At the rev-vdW-DF2 level, gaseous InC15H34NO, the monomer of In2(C7H16NO)2(tBu)4 (C7H16NO has SMILES CC(C)(C)NCCC[O-]) (from the crystal with space group C2/c, 4 formula units per primitive cell, hypothetical packing copied from the Ga analogue, an ordered model of a disordered crystal) shows a permanent dipole moment of 5.34 D. At the B3LYP-D4/C-PCM level, the aqueous-phase TS2 for Si-C bond dissociation of the organosilicate low-k dielectric cluster Si(OH)$_2$F-CH$_3$ by NH$_2$O⁻ (3 further explicit waters, etchant at 1 mol/L, associative path; at this point: Si-O forms and H transfer) shows a d(Si–C) for the bond to the leaving group of 1.909 Å, an imaginary frequency magnitude of 845 cm^-1, a r(Si–O, forming) of 2.114 Å and an angle between the incoming and leaving groups at the reaction center of 172 degrees. According to r2SCAN meta-GGA, an O atom (bonded to 2 In and 2 Zn; 3.25 Å from the defect) at an O vacancy (charge +2; the missing O was bonded to 1 In and 3 Zn; nearest metals Zn at 2.2 Å, Zn at 2.4 Å, Zn at 2.4 Å, In at 2.6 Å and Zn at 3.1 Å) in amorphous In-Zn oxide (In:Zn = 1:3) (remark: not checked against measurements; a learned potential made the glass; without the cell's charged background, about 0.2 eV higher per unit of positive charge; with the core hole its sign may differ) has an O 1s XPS binding energy shift (initial-state approximation) referenced to the mean of all O sites in the defect-free film of 0.32 eV and a defect-induced initial-state shift in the O 1s binding energy of the same atom of 0.38 eV. At the HSE06 on r2SCAN geometries level, a Zn atom (bonded to 3 O and 1 H; to 4 O without the defect; 1.80 Å from the defect) at an O vacancy holding one H (charge -1; as H on metal; the missing O was bonded to 2 In and 2 Zn; nearest metals Zn at 1.8 Å, Zn at 1.9 Å, In at 2.4 Å, In at 3.1 Å and Zn at 3.5 Å) in amorphous In-Ga-Zn-O (In:Ga:Zn = 2:1:3) (remark: such values missed their lab check; a learned potential made the glass; the structure isn't a minimum in HSE06; it may ionize in a larger cell; metals trap two of the electrons, and in HSE06 such forms are almost never as stable as charge +1) shows a QCC C_Q for Zn-67 of 21.4 MHz. At the ωB97M-V/C-PCM//B3LYP-D4 level, the aqueous cleavage of the Ta-O bond of TaO(OH)2-OTaO(OH)2 (a cluster model of Ta2O5) by water (4 further explicit waters, in pure water, hydrolysis) (remark: this method missed its lab check; the metal has fewer neighbors than in many solids, so may react far more easily than its film; the metal may hold too few waters; ωB97M-V's barriers on metals are below measured ones; forms with a further bridge, which can be much lower, were left out) shows a maximum Gibbs energy rise from the reactants or any minimum to a later transition state at 25 °C of 84.0 kJ/mol and a per-bond log10 TST rate (rate in s⁻¹) in water alone at T = 25 °C of -1.9. At the r2SCAN+rVV10 level, antipolar orthorhombic (Pbca) Hf0.25Zr0.75O2 with Mg on 3.12% of the cation sites and compensating vacancies on 1.56% of the O sites (stress-free, one quasi-random Zr24Hf7MgO63 cell) shows an effective number of nearest neighbors of O of 3.4 and a mean bond length of oxygen atoms of 2.140 Å. At the r2SCAN meta-GGA level, an In atom (with a share of the trapped electrons; neighbours O at 2.18, 2.24, 2.25 and 2.36 Å; nearest metal In at 3.08 Å; 1.6 Å from the defect) at an O vacancy holding one H (charge -1; as H on metal; the missing O was bonded to 2 In and 2 Ga; nearest metals In at 1.6 Å, In at 2.0 Å, Ga at 2.2 Å, Ga at 3.0 Å and Ga at 3.3 Å) in amorphous In-Ga-O with In:Ga = 2:1 (remark: such values missed their lab check, which had only other elements; a learned potential made the glass; it may ionize in a larger cell; metals trap two of the electrons, and in HSE06 such forms are almost never as stable as charge +1; includes a lasting rearrangement of the glass) shows a ¹¹⁵In quadrupole coupling C_Q (eQV_zz/h) of -145 MHz and a η$_Q$ of 0.59. According to G0W0@ωB97X-D3(BJ)//ωB97X-D3(BJ), gaseous Rh(thd)(CO)2 (name: dicarbonyl(2,2,6,6-tetramethyl-3,5-heptanedionato)rhodium) (remark: not checked against measurements) has a BE of occupied level 25 (levels counted from the highest, degeneracies grouped) of 16.3 eV, a BE of occupied level 26 (levels counted from the highest, degeneracies grouped) of 16.6 eV, a BE of occupied level 27 (levels counted from the highest, degeneracies grouped) of 16.7 eV, a BE of occupied level 28 (levels counted from the highest, degeneracies grouped) of 17.4 eV, a BE of occupied level 29 (levels counted from the highest, degeneracies grouped) of 17.6 eV and a BE of occupied level 30 (levels counted from the highest, degeneracies grouped) of 19.0 eV. According to HSE06 hybrid DFT, Cu substituting for Si in sinoite (disilicon dinitride oxide) (N↑ − N↓ equivalent to 4 μB at q = +1 and 3 μB at q = 0) (remark: such values missed their lab check) has an E$_{rel}$ (q = +1, from the q = 0 geometry) of 0.71 eV, a mean number of phonons emitted (Huang–Rhys factor) on relaxing in charge state +1 from the charge 0 geometry of 11, a ħΩ (charge +1, +1/0 configuration coordinate) of 49 meV, an E$_{rel}$ (q = 0, from the q = +1 geometry) of 0.76 eV, a mean number of phonons emitted (Huang–Rhys factor) on relaxing in charge state 0 from the charge +1 geometry of 12 and a ħΩ (charge 0, +1/0 configuration coordinate) of 52 meV. According to HSE06-D3(BJ)//r2SCAN+rVV10, the reaction Si2H6(g) → SiH3* + SiH3* (dissociative adsorption; SiH3 goes to the N rest atom and SiH3 to the Al adatom) at an adatom and the nearest rest atom (bare Al and bare N) on clean AlN(000-1)-2×2 with Al adatoms (1.00 nm² cell) (remark: not checked against measurements) has an energy change on going from the separated reactants to the product of -3.62 eV. According to ωB97M-V/SMD//B3LYP-D4, the aq. reaction producing Ge(OH)(OOH)(GeH$_3$)$_2$ + GeH$_3$(OH) from H$_2$O$_2$ + Ge(OH)(GeH$_3$)$_2$(OGeH$_3$) (1 molar in pure water, molecules treated as undissociated, explicit solvent omitted) (remark: checked against only a few measurements) has a G(products) − G(reactants) at 25 °C of 0.7 kJ/mol and a ΔE$_{elec}$ of reaction of 5.2 kJ/mol. At the r2SCAN meta-GGA level, an O atom (bonded to 2 Ga and 1 Zn; 2.55 Å from the defect) (the higher in coupling of 2 such) at interstitial H (charge -1; as H on metal; nearest metals Ga at 1.8 Å, In at 2.1 Å, Ga at 2.5 Å, Zn at 2.6 Å and Ga at 2.6 Å) in amorphous In-Ga-Zn oxide (In:Ga:Zn = 1:3:2) (remark: such values missed their lab check; a learned potential made the glass; usually not the lowest form at this charge) shows a C_Q(¹⁷O) of 5.83 MHz and a η$_Q$ of 0.47.